First-principles data

Formula & Space group & Case & Theory & Remark & NQCC of ¹¹⁵In [MHz] & Atomic spin population (Voronoi partitioning) [electrons] \\
\hline
bixbyite In2O3 & Ia-3 & Ga on In's site next to Mo on In's site, charge +1, spin 1, on the In site with 6 O at a mean 2.18 Å and the In site with 6 O at a mean 2.19 Å, about C1 symmetry, nucleus: In with 6 O at 2.13 to 2.27 Å, 3.33 Å from the atom with the most spin & PBEsol on HSE06 geometries & not a gapped ground state in this method & -112 & 0.008 \\